DFT results

## Al(C$_{2}$H$_{5}$)$_{3}$ adsorbed on Al-terminated Al$_{3}$Ta(110) precovered with 7.2 Cl per nm², 1.4 nm² surface supercell
rev-vdW-DF2 results
remark: the surface itself rearranges; the layer rearranges into a lower form than its reference; may include a further rebuilding of the surface
longest intra-adsorbate Al-C bond length: 2.00 angstrom
max. C-C bond length (adsorbate): 1.54 angstrom

## Al(CH3CH(CH2)CH3)3 adsorbed on Al/Ni-terminated NiAl(110) precovered with 2.4 Me-amd per nm², 1.64 nm² cell, Me-amd: N,N'-dimethylacetamidinate
rev-vdW-DF2 results
remark: it may split as it lands
longest intra-adsorbate Al-C bond length: 1.99 angstrom
max. C-C bond length (adsorbate): 1.54 angstrom